First-principles data

the Al2AsInP2(100) surface in #119 (film 4.0 angstroms in thickness) was studied in HSE06, where its calculated lowest direct bandgap equals 2.822 eV.
An atomically thin sheet of BiBr6Rh in #5 (number of layers: 2) was studied in r2SCAN+D3(BJ), where its conduction-band effective mass equals 3.14 m0.
Within GGA-PBEsol, the BiCaLi(001) surface in #62 (film 12.6 angstroms in thickness) is found to have an E_vac − E_CBM of 2.22 eV.
Cd-site Ca (Ca_Cd) in chalcopyrite cadmium tin phosphide (1/8 substitution) was studied in r2SCAN+D3(BJ)-ATM, where its energy of substitution equals -1.26 eV.
Within r²SCAN, a (110) film of Cs2Ga2As2O (about 8 Å thick (on the ordered crystal's own axes), with Tl for the outermost Cs) is found to have a calculated band gap Eg of 1.68 eV.
I substituting for Cl in Cs4HClBr2 in P2/m (1 in 4) was studied in WC, where its calculated largest energy gap near the Fermi level equals 3.361 eV and its calculated energy gap between occupied and unoccupied states equals 3.361 eV.
The (001) surface of HfTiGe in I4/mmm (14.7 Å film) was studied in LDA (remark: doubtful: it includes the strain energy of another functional's geometry), where its surface energy γ equals 1.94 J/m2.
Cu-site Mn (Mn_Cu) (next to 3 Cu and 9 Pt) in CuPt2 in #156 (1/12 substitution) was studied in SevenNet-0 (machine-learned potential), where its energy of substitution equals -0.79 eV.